an O vacancy in a stack of amorphous ZrO2 between TiN(001) electrodes with 5.2 more O per nm², 4.1 Å from the electrode's outer plane at interface 1, in the amorphous ZrO2, at a site bonded to 3 Zr, 8.6×10¹³ per cm²
functional: r2SCAN
remark: one site in one model; only metastable here; includes a wider rearrangement of the stack; only its sign was checked against measurements
change in the barrier to electrons at the gate electrode (positive when the effective work function goes up): -0.25 eV